Cu₂SiS₃(010) surface [Fdd2, no. 43], 5.5 Å thick film by SG4 (remark: doubtful: the result may owe much to the strain of another method's geometry) => electron affinity 4.86 eV